DFT results

formula  space group  theory  bulk modulus B_0 [GPa]  experimental value
Mo2MgO5  Cmcm  r2SCAN  154  -
Mn2Sc2O7  Fd-3m  r2SCAN+U  225  -
magnesium telluride  F-43m  r2SCAN+rVV10  39  -
potassium hexaiodotellurate(IV)  P21/c  r2SCAN+rVV10  14  -
V9O22  P21/m  r2SCAN  73  -
K2SiN2  I-42d  r2SCAN  119  -
NiLaGe3  I4mm  r2SCAN  99  -
magnesium aluminium oxide spinel  Fd-3m  r2SCAN  201  bulk modulus = 197.9 GPa (spinel, 298 K, adiabatic, from single-crystal constants)